Crystal	Space group	Case	Method	Density of electronic states g(E) within roughly 0.2 eV on either side of the Fermi level [states/eV per atom]
V₃Ru(001) surface	Cmcm	d_slab = 6.3 Å	r2SCAN	1.230
Pt5NiGe4	Amm2	-	HSE06	0.317
ZrTiPd(001) surface	P4/nmm	d_slab = 10.5 Å	BEEF-vdW	1.912
TaVMo	P4/nmm	-	r2SCAN+SOC	1.049